Computed values

When PdLiSi<sub>2</sub> (space group #63) is calculated with GGA-PBEsol, the density of states within about 0.2 eV of the Fermi energy is 0.415 states/eV per atom.
When IrNiCu (space group P3m1) is calculated with GGA-PBE, the density of states within about 0.2 eV of the Fermi energy is 1.185 states/eV per atom, the mean carrier speed at the Fermi energy is 2.787 10⁵ m/s, the spin polarisation in the vicinity of the Fermi level is -15.98 % and the maximum spin magnetic moment on a single atom is 0.492 μ_B.
When Ir<sub>3</sub>Ta (space group #221) (on the lattice of HfIr3) is calculated with GGA-PBEsol, the density of states within about 0.2 eV of the Fermi energy is 0.370 states/eV per atom and the mean carrier speed at the Fermi energy is 5.967 10⁵ m/s.
We ran r²SCAN on SiGe (space group #45) and found that its density of states within about 0.2 eV of the Fermi energy is 0.074 states/eV per atom.
We ran LAK on In2O2Te (space group I4/mmm) and found that its density of states within about 0.2 eV of the Fermi energy is 0.183 states/eV per atom.
We ran AM05 on Co<sub>2</sub>RbAs<sub>2</sub> (space group #139) (on the lattice of CsCo2As2) and found that its density of states within about 0.2 eV of the Fermi energy is 0.575 states/eV per atom.
When AlInPSb (space group #156) is calculated with WC, the density of states within about 0.2 eV of the Fermi energy is 0.083 states/eV per atom.
When W<sub>2</sub>NbTa (space group #47) is calculated with LDA (VWN), the density of states within about 0.2 eV of the Fermi energy is 0.720 states/eV per atom and the mean carrier speed at the Fermi energy is 6.423 10⁵ m/s.
When TaSiC<sub>2</sub> (space group #186) (on the lattice of TiSiC2) is calculated with WC, the density of states within about 0.2 eV of the Fermi energy is 0.315 states/eV per atom.
When AlTi (space group #187) (+2% biaxial strain in the (0001) plane, other dimensions held) is calculated with LDA, the density of states within about 0.2 eV of the Fermi energy is 1.286 states/eV per atom, the mean carrier speed at the Fermi energy is 2.899 10⁵ m/s, the strain energy is 10.23 meV atom⁻¹ and the average in-plane stress (tensile positive) is 4.646 GPa.
We ran GGA-PBEsol on rock-salt SiC (space group Fm-3m) and found that its density of states within about 0.2 eV of the Fermi energy is 0.140 states/eV per atom and its energy difference ΔE with respect to the R3m phase is 656.7 meV atom⁻¹.
We ran WC on Sn<sub>6</sub>O (space group #162) and found that its density of states within about 0.2 eV of the Fermi energy is 0.541 states/eV per atom.